First-principles data

[r2SCAN] PdSbSe (P2_13, #198): E_f = -0.45 eV atom⁻¹
[LDA] Cu4Ga (I-42m, #121) (remark: doubtful: it includes the strain energy of another functional's geometry): E_f = 0.31 eV atom⁻¹